DFT results

[r²SCAN+rVV10] C14H12BrF3O2 (P21): valence-band separation Ev1 − Ev2 = 0.00 eV
[DFT (r2SCAN)] Sc2O2S (P63/mmc): valence-band separation Ev1 − Ev2 = 0.00 eV
[r²SCAN+rVV10] AuInSe2 (No. 121): valence-band separation Ev1 − Ev2 = 0.45 eV
[r²SCAN+rVV10] KNaZrCl6 (No. 163): valence-band separation Ev1 − Ev2 = 0.00 eV